Simulation summary

DFT (r2SCAN) predicts that Sc₃Ni₂₀B₆ (Fm3̄m) has a Sc 3d orbital occupancy per atom of 2.0, a scandium 3d band centre (filled states only, Fermi level at zero) of -2.80 eV, a Ni 3d orbital occupancy per atom of 8.8, a nickel 3d band centre (filled states only, Fermi level at zero) of -2.17 eV, a B 2p orbital occupancy per atom of 2.8 and a boron 2p band centre (filled states only, Fermi level at zero) of -4.66 eV. DFT (r2SCAN) predicts that AgNbSe₂ (P6₃/mmc) has an Ag 4d orbital occupancy per atom of 9.8, a silver 4d band centre (filled states only, Fermi level at zero) of -4.80 eV, a Nb 4d orbital occupancy per atom of 4.3, a niobium 4d band centre (filled states only, Fermi level at zero) of -2.82 eV, a Se 4p orbital occupancy per atom of 4.4 and a selenium 4p band centre (filled states only, Fermi level at zero) of -3.95 eV. DFT (r2SCAN) gives Ti₅Ru₆Sb (Immm) a Sb 5p orbital occupancy per atom of 3.3 and an antimony 5p band centre (filled states only, Fermi level at zero) of -5.76 eV. DFT (r2SCAN) predicts that Y₂NiPt₃Ga₂ (P3m1) has an Y 4d orbital occupancy per atom of 2.0, an yttrium 4d band centre (filled states only, Fermi level at zero) of -2.82 eV, a Ni 3d orbital occupancy per atom of 8.9, a nickel 3d band centre (filled states only, Fermi level at zero) of -1.48 eV, a Pt 5d orbital occupancy per atom of 9.0 and a platinum 5d band centre (filled states only, Fermi level at zero) of -3.55 eV. r2SCAN+rVV10 gives C₅H₉BrI₅N₅O (P1̄) a C 2p orbital occupancy per atom of 2.1, a mean energy of the filled carbon 2p states measured from the valence band edge of -6.93 eV, a H 1s orbital occupancy per atom of 0.4, a mean energy of the filled hydrogen 1s states measured from the valence band edge of -8.21 eV, an O 2p orbital occupancy per atom of 5.0 and a mean energy of the filled oxygen 2p states measured from the valence band edge of -5.29 eV. DFT (r2SCAN) gives FeCo (P2₁/m) a Fe 3d orbital occupancy per atom of 6.7, an iron 3d band centre (filled states only, Fermi level at zero) of -3.16 eV, a Co 3d orbital occupancy per atom of 7.7 and a cobalt 3d band centre (filled states only, Fermi level at zero) of -2.97 eV. r2SCAN+U+rVV10 gives CsYVBr₆ (P312) a Cs 5p orbital occupancy per atom of 6.0, a mean energy of the filled cesium 5p states measured from the valence band edge of -8.01 eV, an Y 4d orbital occupancy per atom of 1.7, a V 3d orbital occupancy per atom of 3.6, a mean energy of the filled vanadium 3d states measured from the valence band edge of -0.73 eV and a Br 4p orbital occupancy per atom of 5.5. DFT (r2SCAN) gives BaYIn₂ (P4/mmm) a Ba 5p orbital occupancy per atom of 5.9, a barium 5p band centre (filled states only, Fermi level at zero) of -14.26 eV, an Y 4d orbital occupancy per atom of 2.0, an yttrium 4d band centre (filled states only, Fermi level at zero) of -1.99 eV, an In 5s orbital occupancy per atom of 1.4 and an indium 5s band centre (filled states only, Fermi level at zero) of -5.37 eV.